DFT results

substrate-free ultrathin film of anatase-type TiO$_{2}$ (parent space group I41/amd, (101) orientation, 6 cation layers), 2×1 lateral cell (39 Å²), no adsorbates, 2 substitutional Dy at Ti sites and 1 V_O, dopants in the subsurface cation layer
functional: r2SCAN on r2SCAN+rVV10 geometries
remark: the same calculation in r2SCAN+rVV10 missed its lab check
segregation energy from the film's middle (negative if favorable): -0.198 eV per Dy